DFT results

| Crystal | Space group | Theory | Remark | Formation energy referenced to the Pmmm phases of Pb2Sn2Se3Te and Pb2Sn2S3Te [meV per atom] |
|---|---|---|---|---|
| Pb2Sn2SeS2Te | Pmmm | DFT-PBEsol | doubtful: the cell and its end members may not have kept one structure | 11.35 |
| Pb2Sn2Se2STe | Pmmm | mBEEF | doubtful: the cell and its end members may not have kept one structure | 3.061 |